DFT results

When undoped CuSbS2 (Pnma) is measured, the band gap is 1.5 eV. We ran DFT-HSE06 on a vanadium-on-copper substitution in chalcostibite CuSbS2 (1 in every 8 substituted) (remark: doubtful: the moment doesn't fit the electron count, so bands are partly filled on this k-mesh) and found that its theoretical largest gap near E_F is 0.243 eV, its theoretical energy separation between the highest filled and lowest empty states is 0.000 eV, its total magnetization of the cell is 2.999 μ_B and its maximum site-projected spin moment is 2.332 μ_B.